Simulation summary

crystal  space group  theory  result  experiment
CaCuO2  P4/mmm  r²SCAN  crystal density 4.84 g/cm^3; energy relative to competing phases 8 meV/atom; cohesive energy per atom 4.92 eV per atom  -
Co2FeO4  Imma  r²SCAN  crystal density 5.70 g/cm^3; energy relative to competing phases 38 meV/atom; cohesive energy per atom 5.06 eV per atom  -
AlK3Sb2  Ibam  r²SCAN  crystal density 2.84 g/cm^3; energy relative to competing phases -16 meV/atom; cohesive energy per atom 2.45 eV per atom  -
C2H6TeI2  C2/c  r²SCAN  crystal density 3.14 g/cm^3; energy relative to competing phases 52 meV/atom; cohesive energy per atom 3.25 eV per atom  -
O6SrV2  Pnma  r2SCAN+U  crystal density 4.22 g/cm^3; energy relative to competing phases -5 meV/atom  -
B2NdRh3  P6/mmm  r²SCAN  crystal density 9.77 g/cm^3; energy relative to competing phases 14 meV/atom; Fermi-level density of states 0.44 per eV per atom  -
Co4MgMn  F-43m  r²SCAN  crystal density 6.87 g/cm^3; energy relative to competing phases 35 meV/atom; cohesive energy per atom 4.01 eV per atom; Fermi-level density of states 0.66 per eV per atom  -
MnS5Zn4  P3m1  r²SCAN  crystal density 3.97 g/cm^3; energy relative to competing phases 9 meV/atom; cohesive energy per atom 3.39 eV per atom  -
LiCuTe  F-43m  r²SCAN  crystal density 5.82 g/cm^3; energy relative to competing phases 16 meV/atom; cohesive energy per atom 3.20 eV per atom  -
Ba2NNbO3  Pnma  r²SCAN  crystal density 5.44 g/cm^3; energy relative to competing phases 81 meV/atom; cohesive energy per atom 5.98 eV per atom  -
rock-salt CaSe  Fm-3m  r2SCAN+rVV10  crystal density 3.83 g/cm^3; cohesive energy per atom 4.79 eV per atom  density = 3.77 g/cm³ (B1), cohesive energy = 191 kcal/mol (298 K)
AsBCa3O3  P6_3/mmc  r²SCAN  crystal density 3.12 g/cm^3; energy relative to competing phases -28 meV/atom; cohesive energy per atom 5.61 eV per atom  -
BaGaF5  P212121  r²SCAN  crystal density 5.14 g/cm^3; energy relative to competing phases -77 meV/atom; cohesive energy per atom 4.85 eV per atom  -
Dy2Ga3Os  P6_3/mmc  r²SCAN  crystal density 10.93 g/cm^3; energy relative to competing phases -9 meV/atom; Fermi-level density of states 0.38 per eV per atom  -
orthorhombic Ca2Ge  -  r²SCAN  crystal density 3.05 g/cm^3; energy relative to competing phases -75 meV/atom; cohesive energy per atom 3.41 eV per atom  -
AcHgPt4  F-43m  revTPSS  crystal density 17.56 g/cm^3; Fermi-level density of states 0.30 per eV per atom  -